Computed values

According to rev-vdW-DF2//r2SCAN+rVV10, the etch step (*O)2SiF2 + HCl(g) → (*O)SiClF2 + *OH (HCl breaking the Si-O back bond) on α-quartz SiO2(0001) with 9.7 F per nm² (1.44 nm² cell) (remark: r2SCAN+rVV10 missed its lab check on barriers) has an intrinsic activation barrier (referenced to the adsorbed reactants) of 1.35 eV, a ΔE‡ measured from the separated reactants of 1.18 eV, a backward barrier of 0.58 eV and an overall Ea (max. rise from any state to a later state) of 1.35 eV.
According to ωB97M-V//r2SCAN+rVV10 with a CCSD(T) cluster correction, the reaction N-H* + SiMe3(NC4H8) → N-SiMe3* + pyrrolidine (first ligand exchange) on β-Si3N4(0001) substrate with reactive-site densities of 6.0 NH2/nm² and 6.0 NH/nm² (lateral cell area of 1.50 nm²) (remark: r2SCAN+rVV10 missed its lab check on barriers) has a transition-state energy relative to the adsorbed state of 1.69 eV, an apparent barrier referenced to separated reactants of 1.00 eV, an Ea,rev (from adsorbed products) of 1.78 eV and an Ea,overall incl. desorption (largest energy increase from any state to a later one) of 1.69 eV.
At the HSE06-D3(BJ)//r2SCAN+rVV10 level, the reaction BH* → B* + H* (decomposition of an adsorbed fragment; the group's H moves to a surface Si atom that is bonded to its site) bridging neighbouring atoms of two dimers in one row (Si and Si) on Si(001)-(2×1), bare except at the reaction site (lateral cell area of 2.36 nm²) (remark: r2SCAN+rVV10 missed its lab check on barriers; a higher saddle may lie on the way; a spin crossing wasn't calculated; a state with two lone dangling bonds may have a lower, spin-polarized form; its electronic state is in doubt; the surface rearranged as it relaxed) shows an activation barrier of 2.21 eV and a reverse activation barrier Ea(rev) of 1.60 eV.